DFT results

formula & functional & r_C–I (broken bond, product geometry) [Å] & product Mayer bond order for the broken carbon–iodine bond & d(Ru–C) of the new bond in the product [Å] & Ru–C Mayer bond order in the product (new bond) & d(Ru–I) of the new bond in the product [Å] & Ru–I Mayer bond order in the product (new bond) \\
\hline
gas-phase reaction of Ru(C6H6) with CH3CH2I giving the oxidative-addition product Ru(C2H5)(C6H6)I & ωB97X-D3(BJ) & 3.28 & 0.00 & 2.05 & 0.90 & 2.66 & 0.85 \\